| Compound | Case | Theory | Remark | Result |
|---|---|---|---|---|
| bare Ru(0001) | surface Ru atom (bonded to 9 Ru, and to N of the adsorbate; 0.1 Å above the adsorbate-free surface's top heavy atom; one of 2 alike) beside the adsorbed product of the step Ti(NMe2)4 → Ti(NMe2)3* + NMe2*, coverage 0.99 per nm² | r2SCAN ΔSCF on r2SCAN+rVV10 geometries | its lab check passed, but had no case like this; the product may have lower forms | Ru 3d5/2 binding energy (referenced to the Fermi level, calibrated to one measured line) 279.75 eV; Ru 3d5/2 binding energy shift relative to the substrate peak -0.24 eV; initial-state contribution to the Ru 3d5/2 core-level shift relative to the substrate peak -0.19 eV; ΔBE_final(Ru 3d5/2) vs. substrate peak -0.05 eV |
| pristine RuAl(110) | surface Ru atom (bonded to 6 Al and 4 Ru, and to C and Pt of the adsorbate; 0.2 Å above the adsorbate-free surface's top heavy atom) beside reacted Pt(MeCp)Me3 (split into C8H12Pt (on Al and Ru), CH3 (on Al and Ru) and H (on Ru)), coverage = 1.00/nm2 | r2SCAN ΔSCF on r2SCAN+rVV10 geometries | its lab check passed, but had no case like this; its calibration, in a metal, may not carry over; other products may be lower | Ru 3d5/2 binding energy (referenced to the Fermi level, calibrated to one measured line) 278.99 eV |